According to r2SCAN, Zr3TiN2 in No. 38 has a ρ_calc of 6.381 g cm⁻³, an average nearest-neighbor distance ⟨dNN⟩ of 2.183 Å, a unit-cell edge length a of 3.237 Å, a b lattice parameter of 7.665 Å, a unit-cell parameter c of 7.333 Å and an average distance between Zr and its 3 nearest neighbours of 2.266 Å.